Calculated properties

## AlB3PAs3 [Pm]
PET-OMat-S (machine-learned potential) results
Voigt–Reuss–Hill shear modulus: 76.06 GPa
E_Hill: 185.0 GPa
ν (Hill average): 0.216
estimated Vickers hardness (empirical correlation): 11.48 GPa
isotropic aggregate VP: 7.087 km/s
vt (polycrystal): 4.263 km/s

## YIrNiP2 [I-4m2]
MACE-MPA-0 (machine-learned potential) results
Voigt–Reuss–Hill shear modulus: 42.57 GPa
E_Hill: 115.8 GPa
elastic stiffness coefficient c11: 239.5 GPa
elastic stiffness coefficient c12: 80.43 GPa
elastic stiffness coefficient c13: 101.5 GPa
elastic stiffness coefficient c33: 192.7 GPa